Simulation summary

| Formula | System | Theory | Remark | Bond length W-Cl [Å] | Shortest bond length W-Ta (to the surface) [Å] | Longest bond length W-Ta (to the surface) [Å] | Height above the adsorbate-free surface's top heavy atom [Å] |
|---|---|---|---|---|---|---|---|
| bare Ta(110) surface | W atom (in ClW; bonded to Cl, and to 4 Ta of the surface) of reacted WCl5 (split into ClW (on Ta) and 4 × Cl (on Ta)), at a coverage of 0.81/nm² | r2SCAN+rVV10 | other products may be lower | 2.28 | 2.52 | 2.72 | 1.6 |